DFT results

atomic N adsorbed on Ru(0001) precovered with 0.6 cymene per nm², 1.59 nm² cell, cymene: p-cymene
functional: optB88-vdW//rev-vdW-DF2
remark: the same calculation in rev-vdW-DF2 missed its lab check on clean surfaces; the clean surface's cell may differ in width
change in adsorption energy from the clean surface (positive if weaker): -0.06 eV